Computed values

compound; case; method; remark; adsorption energy before reaction (negative if bound) [eV]; reaction energy ΔE, separated reactants → separated products [eV]; E(adsorbed products) − E(separated reactants), before desorption [eV]; energy needed to release the adsorbed product into the gas phase [eV]
amorphous Ta2O5 with 4.7×10¹⁴ OH/cm²; "reaction O-AlEt2* + H2O → O-AlEt(OH)* + C2H6 (co-reactant's ligand exchange; following O-H* + AlEt3 → O-AlEt2* + C2H6; the grafted Al is bonded to one O and one OH of the surface), 1.27 nm² supercell"; ωB97M-V//r²SCAN+rVV10; "not checked against measurements; one patch of a glass that a learned potential made"; -0.90; -1.42; -1.83; 0.41